Calculated properties

Q: What does LAK on r2SCAN geometries give for an O atom (neighbours Ga at 1.85 Å (which has 3 O), Ga at 1.86 Å (5 O), Zn at 2.00 Å (4 O); 2.99 Å from the defect) at an O vacancy (charge +1; the missing O was bonded to 1 In and 2 Ga; nearest metals Ga at 1.7 Å, In at 2.2 Å, Ga at 2.5 Å, Zn at 3.0 Å and Ga at 3.5 Å) in low-density amorphous InGaZnO4 (5.53 g/cm³) (remark: not checked against measurements; a learned potential made the glass; it may ionize in a larger cell; this form is never the stable one in HSE06)?
A: The ¹⁷O Fermi contact term is -51.1 MHz, the smallest-magnitude principal component of the oxygen-17 hyperfine interaction is -40.2 MHz, the principal value of A(¹⁷O) with the second-largest magnitude is -40.5 MHz and the ¹⁷O HFC tensor principal value of greatest magnitude is -72.6 MHz.